1. (100)-oriented Ge1 Ni1 Pd1 Si1 surface in Pmn2_1, #31, 7.0 Å film: RPBE average DOS within approximately ±0.2 eV of the Fermi level 0.383 states/eV per atom
2. orthorhombic palladium disulfide, free-standing 2D crystal, 2 layers: rev-vdW-DF2 electron affinity (EA) 4.70 eV